DFT results

We ran r2SCAN on the Mg<sub>Pt</sub><sup>×</sup> defect (next to 4 Mo and 8 Pt) in MgMoPt<sub>6</sub> (P4/mmm) (32-atom cell, from the pure elements) and found that its ΔE<sub>f</sub> is -0.37 eV.
We ran TASK on Li2WO4-IV (C2/c) and found that its theoretical lowest direct bandgap is 4.758 eV.
When MgAlInTe<sub>4</sub> (Ama2) is calculated with r2SCAN, the directional harmonic mean hole mass ⟨1/m<sub>h</sub>*⟩⁻¹ is 0.440 m₀ and the mixing enthalpy with respect to Ama2 MgAl<sub>2</sub>Te<sub>4</sub> and Ama2 MgIn<sub>2</sub>Te<sub>4</sub> is 6.558 meV atom⁻¹.
We ran PBE0-1/3 on Al<sub>5</sub>NAs<sub>4</sub> (Cm) and found that its theoretical widest band gap in the vicinity of the Fermi level is 2.566 eV and its theoretical occupied-unoccupied gap is 2.566 eV.